Sc(SH)S (space group Cmc21)
functional: vdW-DF3-opt2
density: 2.37 g/cm³
energy above competing phases: 33 meV/atom

CuI3 (space group P-1)
functional: hybrid DFT (HSE06)
theoretical band gap: 0.56 eV